Within PBE+U, BaVP2O8 (C2/c) is found to have a largest atomic spin magnetic moment of 1.030 μ_B.

Cd3MnAs2I2 (P3m1) (+2% uniaxial strain along [1-100]) was studied in PBE, where its largest atomic spin magnetic moment equals 4.114 μ_B.

A freestanding sheet of MnCrO$_{4}$ (manganese chromium oxide) (on the lattice of FeCrO4) was studied in WC (remark: doubtful), where its largest atomic spin magnetic moment equals 2.750 μ_B.

Within r2SCAN, InTiF$_{4}$ (indium titanium fluoride) (#215) is found to have a largest atomic spin magnetic moment of 0.898 μ_B.

V$_{2}$S$_{3}$O$_{10}$ (#15) was studied in PBE+U, where its largest atomic spin magnetic moment equals 1.910 μ_B.

Within PBE, BaNi$_{2}$In$_{9}$ intermetallic (#191) is found to have a largest atomic spin magnetic moment of 0.000 μ_B.

K2Mn3ZrF12 (R-3m) was studied in r2SCAN, where its largest atomic spin magnetic moment equals 4.610 μ_B.

Li2CoGeO4 (P2/m) was studied in PBE, where its largest atomic spin magnetic moment equals 2.537 μ_B.

ZnFe$_{2}$S$_{4}$ (zinc iron sulfide) (#227) was studied in RPBE, where its largest atomic spin magnetic moment equals 1.003 μ_B.

MnFeB8 (P2/m) was studied in PBEsol, where its largest atomic spin magnetic moment equals 0.528 μ_B.

V$_{2}$OsO$_{6}$ (vanadium osmium oxide) (#136) was studied in PBE+U, where its largest atomic spin magnetic moment equals 1.450 μ_B.

Within PBE, Ti$_{6}$Mn$_{6}$B (titanium manganese boride) (#227) is found to have a largest atomic spin magnetic moment of 1.300 μ_B.

Within r2SCAN, Li$_{3}$Co$_{3}$AgO$_{6}$ (lithium cobalt silver oxide) (#1) is found to have a largest atomic spin magnetic moment of 1.730 μ_B.

A freestanding sheet of Zn$_{3}$NiBr$_{8}$ (zinc nickel bromide) was studied in PBEsol, where its largest atomic spin magnetic moment equals 1.348 μ_B.

Within PBEsol, Hf$_{3}$Ti$_{2}$Ga$_{3}$ intermetallic (#193) (+1.6% biaxial strain in the (0001) plane) is found to have a largest atomic spin magnetic moment of 0.025 μ_B, an E$_{strain}$ of 9.072 meV atom⁻¹ and an avg. in-plane stress (+ = tension) of 4.330 GPa.

Zr$_{2}$CrRe$_{2}$B$_{6}$ (zirconium chromium rhenium boride) (#15) was studied in PBE, where its largest atomic spin magnetic moment equals 0.000 μ_B.